Simulation summary

transition-state theory on ωB97M-V//r2SCAN+rVV10 predicts that the reaction O-H* + O-TaCl4* → (O)2TaCl3* + HCl (later ligand exchange; following O-H* + TaCl5 → O-TaCl4* + HCl; the grafted Ta is bonded to one O and one OH of the surface) on a-SiO2 surface, OH coverage 4.1 nm⁻² (in-plane supercell area 1.45 nm²) (remark: r2SCAN+rVV10 missed its lab check on barriers; a higher saddle may lie on the way; one patch of a glass that a learned potential made; the products lie above the transition state; the saddle may be that of another motion) has a log k (base 10, s⁻¹), 100 °C of 7.3, a log k (base 10, s⁻¹), 200 °C of 8.4, a log k (base 10, s⁻¹), 300 °C of 9.2 and a log k (base 10, s⁻¹), 400 °C of 9.7.

transition-state theory on r2SCAN+rVV10 predicts that the reaction Ge2H6(g) → Ge2H5* + H* (dissociative adsorption; Ge2H5 goes to the Ge atom and H to the Si atom) at neighbouring atoms of two dimers in one row (bare Si and bare Ge) on clean silicon (001) surface with a 2×1 reconstruction (in-plane supercell area 2.36 nm²) (remark: this method missed its lab check on barriers) has a log k (base 10, s⁻¹) referenced to the adsorbed state, T = 800 °C of 10.6 and a log k (base 10, s⁻¹) referenced to the adsorbed state, T = 1000 °C of 10.8.

transition-state theory on HSE06-D3(BJ)//r2SCAN+rVV10 predicts that the etch step (*Ge)2SiCl2 + Cl(g) → (*Ge)SiCl3 + *Ge• (Cl• breaking the Si-Ge back bond, from the Si side; once the site has reacted with 1 Cl2; Ge in place of two of the site's Si neighbours) on Si(100)-(2×1) passivated with one Cl per dimer atom (two per dimer) (1.18 nm² slab cell) (remark: this method missed its lab check on barriers; includes the strain of a crowded layer; semilocal DFT tends to lower or remove radicals' barriers; the path was followed in a higher electronic state; the saddle may be that of another motion) has a common logarithm of the elementary-step rate constant in s⁻¹ at 25 °C, referenced to the adsorbed state of 11.4, a common logarithm of the elementary-step rate constant in s⁻¹ at 250 °C, referenced to the adsorbed state of 11.7 and a common logarithm of the elementary-step rate constant in s⁻¹ at 600 °C, referenced to the adsorbed state of 11.9.

transition-state theory on ωB97M-V//r2SCAN+rVV10 gives the etch step *OH + *OH → *O + H2O(g) (H2O forming from OH and a neighbouring OH; once the site has reacted with 2 HCl) on pristine α-Al2O3(0001) (1.37 nm² slab cell) (remark: not checked against measurements; the initial surface may have a lower form; the products lie above the transition state) a base-10 logarithm of the rate constant over the barrier, in s⁻¹, at 25 °C of -12.4, a base-10 logarithm of the rate constant over the barrier, in s⁻¹, at 250 °C of -1.1 and a base-10 logarithm of the rate constant over the barrier, in s⁻¹, at 600 °C of 4.8.

transition-state theory on HSE06-D3(BJ)//r2SCAN+rVV10 with a CCSD(T) cluster correction predicts that the etch step (*N)2(*NH)Ti(NH2) + HF(g) + H2O(g) → (*N)2(*NH)TiF + H2O(g) + NH3(g) (HF replacing NH2, with H2O as the proton's relay; Ti in place of the reacting Si atom) on β-phase Si3N4 (0001) surface functionalized with NH2 at 6.0 groups/nm² and NH at 6.0 groups/nm² (A_cell = 1.50 nm²) (remark: r2SCAN+rVV10 missed its lab check on barriers) has a decadic logarithm of the barrier-crossing rate constant in s⁻¹ from the adsorbed state at 25 °C of 10.9, a decadic logarithm of the barrier-crossing rate constant in s⁻¹ from the adsorbed state at 250 °C of 11.6 and a decadic logarithm of the barrier-crossing rate constant in s⁻¹ from the adsorbed state at 600 °C of 12.0.

transition-state theory on HSE06-D3(BJ)//r2SCAN+rVV10 with a ωB97M-V cluster correction gives the reaction Cl* + H* → HCl(g) (recombinative desorption) at two bonded surface atoms (Ge-Cl and Ge-H) on otherwise H-covered Ge(110) (1.36 nm² cell) (remark: r2SCAN+rVV10 missed its lab check on barriers; the products lie above the transition state) a log k (base 10, s⁻¹), 300 °C of -5.7, a log k (base 10, s⁻¹), 400 °C of -2.9 and a log k (base 10, s⁻¹), 500 °C of -0.8.